We ran PET-OMAD-S (machine-learned potential) on Cu<sub>2</sub>ZnSiSe<sub>2</sub>Te<sub>2</sub> (space group #42) and found that its shear modulus (Hill average) is 25.21 GPa, its Young's modulus (Hill average) is 66.61 GPa, its Poisson's ratio (Hill average) is 0.321, its longitudinal speed of sound in a polycrystal is 4.125 km/s, its transverse speed of sound in a polycrystal is 2.117 km/s and its elastic Debye temperature is 246.9 K.